Rb2CuNiCl6 (P-3m1), +1% biaxial strain in the (0001) plane
functional: MGGAC
spin polarisation of the electronic states near the Fermi level: -100 %
highest spin magnetic moment among all atomic sites: 1.650 Bohr magnetons